Calculated properties

Compound  Space group  System  Functional  Remark  Result
gas-phase reaction Ru(C2H5)Cp(CO)2 + Si(OH)(NH2)3 → Ru(OSi(NH2)3)Cp(CO)2 + C2H6  -  second reactant: a molecular model of a silanol on nitride; surface modeled: silicon nitride  ωB97X-D3(BJ)  another of the model's groups binds in the highest saddle, which may lie too low  activation entropy at 298 K and 1 bar (from separated reactants, singlet path) -214.4 J/(mol K); zero-point contribution to the activation enthalpy (from separated reactants, singlet path) -4.7 kJ/mol
bare Cu(111)  -  surface Cu atom (bonded to 9 Cu, and to 2 C of the adsorbate; 0.2 Å above the adsorbate-free surface's top heavy atom) beside the adsorbed product of the step Et* → CH2=CH2* + H* (earlier: Et is adsorbed alone), coverage 1.14 per nm²  r2SCAN+rVV10  the product may have lower forms  shortest bond length Cu-Cu 2.54 Å; longest bond length Cu-Cu 2.63 Å; shortest bond length Cu-C (to the adsorbate) 2.19 Å; longest bond length Cu-C (to the adsorbate) 2.20 Å
Co(tmeda)Cl2* + SiH3* → Co(tmeda)Cl* + SiH3Cl* on the Si-terminated CoSi2(111) surface  -  tmeda: tetramethylethylenediamine  rev-vdW-DF2  this method missed its lab check; only an estimate, as no saddle converged  activation barrier from the separately adsorbed reactants 0.38 eV
zinc-blende InP  F-43m, #216  Ge on the P site (Ge_P), charge 0, spin 1/2, about C1 symmetry, nucleus: P with 4 In at 2.55 to 2.57 Å, 4.25 Å from the atom with the most spin  DD-PBE0 on HSE06 geometries  sensitive to the k-mesh; the isotropic part lacks core polarization  isotropic ³¹P hyperfine coupling a 12.1 MHz; axial ³¹P hyperfine coupling b (A∥ = a + 2b) 17.0 MHz